According to GGA-PBEsol, the band of the symmetric Si-H stretch of SiH2 bonded to I and O (one mode per cell) at the reacting site after the step O-H* + SiH2I2 → O-SiH2I* + HI on α-cristobalite SiO$_2$(101) surface with 4.9 single silanol groups per nm² (in-plane cell area of 1.6 nm²) (remark: the product may have lower forms) has an average length of the stretching bonds of 1.488 Å.